DFT results

With r2SCAN, we obtain for an Y atom occupying a Sc lattice site (site 3 of 3) in S6Sc5 [C2/m, monoclinic] (substituted fraction x = 1/15) a substitution energy of -0.20 eV.
With PET-OMat-S (machine-learned potential), we obtain for Mn substituting for Pt (site 1 of 3) in Sr2Pt4Zn3Ga [C222] (1 in 12) a substitution energy of 1.66 eV.
With rVV10, we obtain for Ga substituting for Zn (12-fold site) in Zr3Zn3N [Fd-3m] (1 in 12) (remark: doubtful: it includes the strain energy of another functional's geometry) a substitution energy of -0.35 eV.
With MACE-MPA-0 (machine-learned potential), we obtain for a S atom occupying a Sb lattice site in Cu3Sb4Y3 [I-43d, cubic] (substituted fraction x = 1/16) a substitution energy of -0.21 eV.
Calculations on a Fe atom occupying a Ni lattice site in Al5NbNi2 [C2/m, monoclinic] (substituted fraction x = 1/8) with PET-OMat-S (machine-learned potential) yield a substitution energy of 0.63 eV.
Calculations on Bi substituting for Sb in Mg8LaSb6 [R-3] (1 in 12) with r2SCAN yield a substitution energy of 0.47 eV.
With r²SCAN+D4, we obtain for an In atom occupying a Hg lattice site in HgSe [P4_2/mnm, tetragonal] (substituted fraction x = 1/16) (remark: doubtful) a substitution energy of -0.53 eV.
With PBEsol, we obtain for an Y atom occupying a Hf lattice site (site 2 of 2) in Hf2Ni3Pt3 [P6_3/mmc, hexagonal] (substituted fraction x = 1/12) a substitution energy of 0.50 eV.
Calculations on a W atom occupying a Ta lattice site in FePTa4 [P4/mcc, tetragonal] (substituted fraction x = 1/16) with PBEsol yield a substitution energy of 0.43 eV.
With r²SCAN+D3(BJ), we obtain for a Se atom occupying a S lattice site in Rb2S4Zn3 [Ibam, orthorhombic] (substituted fraction x = 1/16) a substitution energy of 0.35 eV.
Calculations on a Si atom occupying a C lattice site (5-fold site) in C3Mg2 [C2/m, monoclinic] (substituted fraction x = 1/36) with optB88-vdW (remark: doubtful: it includes the strain energy of another functional's geometry) yield a substitution energy of 2.18 eV.
Calculations on a Li atom occupying a Zn lattice site in Cu2Sb4Sr3Zn2 [P-3m1, trigonal] (substituted fraction x = 1/6) with r²SCAN+D3(BJ)-ATM (remark: doubtful) yield a substitution energy of -0.91 eV.